Simulation summary

Within r2SCAN meta-GGA, the (20-1) surface of Bi2TiO5 in Cm is found to have a surface energy of 0.93 J/m².
a tetragonal CoNiB(1 0 1) slab in #127 was studied in r2SCAN meta-GGA, where its surface energy equals 2.59 J/m².